First-principles data

Formula & Symmetry & System & Theory & Remark & Result \\
\hline
hexagonal InYO$_{3}$ & #185 & $\mathrm{V_{In}}$ center & hybrid DFT (HSE06) & - & (−1/−2) level relative to the valence band maximum 1.74 eV; (−1/−2) level's depth below the conduction band minimum 1.85 eV; (−2/−3) level relative to the valence band maximum 2.04 eV; (−2/−3) level's depth below the conduction band minimum 1.55 eV \\
Ca$_{2}$P$_{2}$Se$_{6}$ & #148 & - & hybrid DFT (HSE06) & - & theoretical bandgap in the monolayer limit 3.42 eV \\
Al$_{2}$Cu$_{2}$Te$_{3}$S & #5 & (11-1) surface plane, CuAlTeS-terminated, with Al beneath, from the bulk band edges & hybrid DFT (HSE06) & - & electron affinity χ 3.48 eV \\
full-Heusler GaVFe$_{2}$ & - & neutral $\mathrm{v_{V}}$ center, under vanadium-rich conditions & DFT (r2SCAN) & ends as Fe on V's site beside a vacancy of Fe & defect formation energy (no ionic relaxation) 2.21 eV; change in net magnetic moment 0.2 μB \\
InP & - & nearest-neighbor $\mathrm{O_{P}}$–$\mathrm{Be_{In}}$ pair & DFT (r2SCAN) & - & minimum computed energy of the pair at 4.9 Å relative to the pair at its shortest separation (total charge 0) 0.37 eV \\
ZnCdTe$_{2}$ & #8 & $\mathrm{Te_{Zn}}$ center, crystallographic site 2a located at 0.75, 0, 0.42 & hybrid DFT (HSE06) & - & (+2/+1) level relative to the valence band maximum 0.07 eV; (+2/+1) level's depth below the conduction band minimum 1.77 eV; (+1/0) level relative to the valence band maximum 0.44 eV; (+1/0) level's depth below the conduction band minimum 1.40 eV; (0/−1) level relative to the valence band maximum 1.13 eV; (0/−1) level's depth below the conduction band minimum 0.71 eV \\
3C-SiC & #216 & Bi–vacancy pair moving on the Si sublattice, 1- charge state, unpaired electrons: 2 & hybrid DFT (HSE06) & The final single points moved r2SCAN's barrier by +0.19 eV, so it depends on the k-points, or on which electronic state a run finds; At the lowest form or the saddle a carrier is only weakly bound, and spreads over much of the supercell; In HSE06 the form with 0 unpaired electrons is 0.09 eV lower, and its own barrier is 4.93 eV & 3D migration energy barrier E$_{m}$ 4.59 eV; highest TS energy among impurity hops 3.24 eV \\
CoGe & Pnma & (101) surface, ending in Ge over Ge and 2 Co & DFT (r2SCAN) & - & E$_{vac}$ − E$_{F}$ 5.00 eV \\